First-principles data

When C on Ga's site with added H near the interface of Al2O3 on cation-terminated In0.5Ga0.5As(001) (2.9 Å into the In0.5Ga0.5As from interface 1, the upper cation-terminated (001) face of In0.5Ga0.5As against Al2O3) is calculated with HISS (remark: one site in one model; includes a wider rearrangement of the stack; the defect moves or rebonds away from this site; not checked against measurements), the binding energy with respect to atomic H (positive = exothermic binding), q = 0 → 0 is 4.00 eV, the binding energy with respect to atomic H (positive = exothermic binding), q = -1 → -1 is 2.95 eV, the binding energy relative to an isolated H atom (positive if bound) with the Fermi level at the valence band maximum of In0.5Ga0.5As is 3.61 eV, the H binding energy E_b (free-atom reference, positive if bound, E_F at In0.5Ga0.5As midgap) is 3.56 eV and the BE w.r.t. free H atom (positive = bound, E_F at In0.5Ga0.5As CB edge) is 3.98 eV.

We ran DFT-r2SCAN on an O vacancy with added H near the interface of amorphous ZrO2 on amorphous Al2O3 (0.6 Å into the amorphous ZrO2 from interface 1) (remark: one site in one model; a lower structure may be missing; the passivant doesn't stay bonded at the defect; includes a wider rearrangement of the stack; its depth differs with its charge; not checked against measurements) and found that its binding energy with respect to atomic H (positive = exothermic binding), q = +2 → +2 is 1.21 eV.

We ran DFT-r2SCAN on the N-for-O substitution with H introduced near the bixbyite In2O3(001)/amorphous Al2O3 heterointerface (in the bixbyite In2O3 region, d = 2.5 Å from interface 1) (remark: one site in one model; includes a wider rearrangement of the stack; an unsure charge correction; the passivant doesn't stay bonded at the defect; a lower electronic state wasn't relaxed; its depth differs with its charge; not checked against measurements) and found that its binding energy with respect to free atomic hydrogen (positive if bound) for E_F at the valence band edge of bixbyite-type In2O3 is 4.91 eV.

When an N dangling bond (backed by two Si and one Ga) with added H near the interface of Si3N4 on the polar faces of GaN (1.3 Å into the amorphous Si3N4 from interface 1, the Ga face, (0001), of GaN against Si3N4) is calculated with DFT-r2SCAN (remark: one site in one model; the carrier is trapped on other atoms nearby; a lower structure may be missing; a form with H as a separate proton is probably lower; not checked against measurements), the binding energy with respect to atomic H (positive = exothermic binding), q = 0 → 0 is 4.36 eV.

When C_O + H near the interface of amorphous Al2O3 on amorphous In3GaZn2O8 (0.3 Å deep in a-Al2O3, measured from interface 1) is calculated with DFT-r2SCAN (remark: one site in one model; includes a wider rearrangement of the stack; an unsure charge correction; the passivant doesn't stay bonded at the defect; not checked against measurements), the E_b(H) at E_F = E_V of a-In3GaZn2O8 (vs. free H atom, E_b > 0 means bound) is 4.37 eV, the detachment energy of hydrogen as a free atom when the Fermi level lies at midgap of amorphous In3GaZn2O8 is 3.78 eV and the detachment energy of hydrogen as a free atom when the Fermi level lies at the conduction band edge of amorphous In3GaZn2O8 is 3.19 eV.

When an O vacancy with added H near the interface of SiO2 on Si0.75Ge0.25(110) strained to Si (0.3 Å into the amorphous SiO2 from interface 1) is calculated with DFT-r2SCAN (remark: one site in one model; not checked against measurements), the binding energy with respect to atomic H (positive = exothermic binding), q = 0 → 0 is 1.61 eV, the binding energy relative to an isolated H atom (positive if bound) with the Fermi level at the valence band maximum of Si0.75Ge0.25 is 1.75 eV, the H binding energy E_b (free-atom reference, positive if bound, E_F at Si0.75Ge0.25 midgap) is 1.61 eV and the BE w.r.t. free H atom (positive = bound, E_F at Si0.75Ge0.25 CB edge) is 1.61 eV.

When a V_O–H complex near the o-Hf0.5Zr0.5O2(100)/a-Al2O3 interface (0.7 Å deep in a-Al2O3, measured from interface 1) is calculated with HISS (remark: one site in one model; a lower structure may be missing; the passivant doesn't stay bonded at the defect; not checked against measurements), the binding energy with respect to atomic H (positive = exothermic binding), q = +2 → +2 is 0.71 eV.

We ran DFT-HSE06 on an O vacancy with added H near the interface of orthorhombic Hf0.5Zr0.5O2(100) on amorphous SiO2 (0.3 Å into the orthorhombic Hf0.5Zr0.5O2 from interface 2) (remark: one site in one model; the defect moves or rebonds away from this site; the passivant doesn't stay bonded at the defect; a nearby site is lower; a lower state of another sort isn't counted; includes a wider rearrangement of the stack; its depth differs with its charge; not checked against measurements) and found that its binding energy (positive if bound) relative to a free H atom (Fermi level at the VBM of orthorhombic Hf0.5Zr0.5O2) is 4.80 eV and its binding energy (positive if bound) relative to a free H atom (Fermi level at mid-gap of orthorhombic Hf0.5Zr0.5O2) is 2.01 eV.

When a V_S–H complex near the a-Al2O3/1L-MoS2 interface (d = 1.5 Å from interface 1 into ML MoS2) is calculated with HSE06+D3(BJ) (remark: one site in one model; a broken-symmetry spin state; not checked against measurements), the binding energy with respect to atomic H (positive = exothermic binding), q = -1 → -1 is 2.85 eV.

We ran DFT-r2SCAN on oxygen vacancy with incorporated hydrogen near the interface between amorphous Al2O3 and the amorphous SiO2 beneath it (2.6 Å deep in a-Al2O3, measured from interface 1) (remark: one site in one model; includes a wider rearrangement of the stack; an unsure charge correction; not checked against measurements) and found that its binding energy with respect to atomic H (positive = exothermic binding), q = -1 → -1 is 3.79 eV and its detachment energy of hydrogen as a free atom when the Fermi level lies at the conduction band edge of amorphous Al2O3 is 3.22 eV.

We ran DFT-r2SCAN on oxygen vacancy with incorporated hydrogen near the interface between amorphous La2O3 and the amorphous SiO2 beneath it (0.5 Å deep in a-La2O3, measured from interface 1) (remark: one site in one model; includes a wider rearrangement of the stack; not checked against measurements) and found that its binding energy with respect to atomic H (positive = exothermic binding), q = 0 → 0 is 1.91 eV and its detachment energy of hydrogen as a free atom when the Fermi level lies at the conduction band edge of amorphous La2O3 is 3.17 eV.

When a Ga dangling bond (backed by three N) with added H near the interface of SiO2 on the polar faces of GaN (0.6 Å into the GaN from interface 1, the Ga face, (0001), of GaN against SiO2) is calculated with DFT-HSE06 (remark: one site in one model; a lower structure may be missing; not checked against measurements), the H binding energy E_b (free-atom reference, positive if bound, E_F at GaN midgap) is 1.96 eV and the BE w.r.t. free H atom (positive = bound, E_F at GaN CB edge) is 3.29 eV.